DFT results

HISS gives monoclinic Ir2W (C2/m, No. 12) (fixed WCo2 cell) a DOS within ~0.2 eV of E_F of 0.438 states/eV per atom.

PBEsol gives orthorhombic Pd2Pt5W (Fmmm, No. 69) a DOS within ~0.2 eV of E_F of 0.869 states/eV per atom.

HSE06 gives NbRu4Al3 (Cmmm) (+1.6% biaxial strain in the (100) plane, other dimensions held) a DOS within ~0.2 eV of E_F of 0.256 states/eV per atom, a strain energy of 12.26 meV atom⁻¹ and a mean biaxial stress (tension positive) of 8.559 GPa.

SCAN gives tetragonal CuRuMg2 (P4/mmm, No. 123) ((110) in-plane biaxial strain of +2%) a DOS within ~0.2 eV of E_F of 0.455 states/eV per atom and a ⟨v_F⟩ of 4.598 10⁵ m/s.

WC gives AlB2-type TiB2 (P6/mmm, No. 191) (sheared by +3.38% between the [1-100] and [11-20] axes) a DOS within ~0.2 eV of E_F of 0.132 states/eV per atom.

MS-B86bl predicts that monoclinic InCu2 (C2/m, No. 12) has a DOS within ~0.2 eV of E_F of 0.241 states/eV per atom.

r2SCAN gives tetragonal Fe2CrTiTa4 (P4/mmm, No. 123) (remark: doubtful) a DOS within ~0.2 eV of E_F of 0.582 states/eV per atom, a spin polarisation near the Fermi level of 25.95 %, a largest single-site spin moment (m_max) of 1.409 μB and an orbital contribution to the magnetic moment of the most magnetic element of 0.030 μB.

WC gives face-centered cubic Au a DOS within ~0.2 eV of E_F of 0.279 states/eV per atom, a ⟨v_F⟩ of 13.73 10⁵ m/s, a polycrystalline shear modulus in the Voigt-Reuss-Hill approximation of 25.31 GPa, an E_Hill of 72.25 GPa, a c11 of 180.4 GPa and a c12 of 158.4 GPa. In experiments on it, the shear modulus is 28 GPa (hard), the Young's modulus is 78.5 GPa (fcc), the C11 is 192.3 GPa (fcc, 298 K) and the C12 is 157 GPa (fcc, single crystal, 298 K).

PBEsol+SOC predicts that tetragonal NiRh2ScB (P4/mmm, No. 123) has a DOS within ~0.2 eV of E_F of 0.056 states/eV per atom.

HSE06 predicts that cubic RuTa7 (Im-3m, No. 229) has a DOS within ~0.2 eV of E_F of 0.927 states/eV per atom, a polycrystalline shear modulus in the Voigt-Reuss-Hill approximation of 49.33 GPa, an E_Hill of 137.5 GPa, a c11 of 305.2 GPa, a c12 of 171.3 GPa and a c44 of 40.14 GPa.

PBEsol predicts that hexagonal Ru3YSi2 (P6/mmm, No. 191) ((10-10) in-plane biaxial strain of -2%) (remark: doubtful) has a DOS within ~0.2 eV of E_F of 0.854 states/eV per atom.

HSE06 gives tetragonal Mo2Ti5 (I4/mmm, No. 139) a DOS within ~0.2 eV of E_F of 1.007 states/eV per atom.